| crystal | space group | method | m_e* [m_0] |
|---|---|---|---|
| YSc2AlN4 | #160 | DFT (r2SCAN) | 0.30 |